When FeF<sub>3</sub> in P4<sub>2</sub>/mnm, no. 136 is calculated with r²SCAN+U, the current spin polarization along the optimal direction is 0.00 %, the maximum altermagnetic spin splitting is 0.00 eV, the mean altermagnetic spin-splitting energy ⟨ΔE⟩ is 0.000 eV and the energy of the lowest non-altermagnetic order relative to the lowest altermagnetic order is -4.2 meV per magnetic atom. We ran r2SCAN on Li<sub>5</sub>NbO<sub>4</sub> in P2<sub>1</sub>/m, no. 11 and found that its formation energy per atom is -2.17 eV per atom. We ran r²SCAN+rVV10 on Ru<sub>3</sub>Se<sub>5</sub>F<sub>2</sub> in Pmma, no. 51 (remark: the magnetic order is undecided) and found that its magnetic moment per atom is 0.17 Bohr magnetons per atom. When SnNb<sub>2</sub>O<sub>7</sub> in C2/c, no. 15 is calculated with r2SCAN, the formation energy per atom is -2.58 eV per atom.